Task: estimate the HSE06+D3(BJ) result for a free-standing 2D crystal of Bi4Sb2SeTe8 (Cm, no. 8) (1 layer).
Answer: calculated bandgap energy 1.2 eV

Task: estimate the PET-OMAD-S (machine-learned potential) result for PdPt7Zn3 (Cm, no. 8).
Answer: polycrystalline shear wave velocity 1.782 km s⁻¹ and θ_D from the mean sound velocity 245.6 K

Q: What does WC give for the (100) surface of SrCuCrAs2 (I-4m2) (6.0 Å film)?
A: The calculated bandgap energy is 0.0 eV.

Task: estimate the HISS result for ordered SnS0.2Se0.8(001) (I4/mmm, no. 139) (14.8 Å film).
Answer: IP 4.1 eV

Task: estimate the PET-MAD-S 1.6 (machine-learned potential) result for WMo (Fd-3m).
Answer: atomic volume 16 Å^3/atom

Q: What does DFT-r2SCAN give for P on the Ge site (site 2 of 2) in ordered Ge0.25Si0.75 (P31m, no. 157) (5.56% P)?
A: The lattice parameter a is 6.701 angstrom, the c is 6.368 angstrom, the average nearest-neighbor distance at the 4-coordinate dopant site is 2.358 angstrom and the volumetric strain based on volume per atom is -0.352 %.

Task: estimate the DFT-r2SCAN result for ordered Ta0.5Nb0.5C(100) (P4/nmm, no. 129) (6.3 Å film).
Answer: electron work function 4.0 eV

Task: estimate the PET-OMat-S (machine-learned potential) result for GaAl2As2Sb (Imm2).
Answer: atomic volume 26 Å^3/atom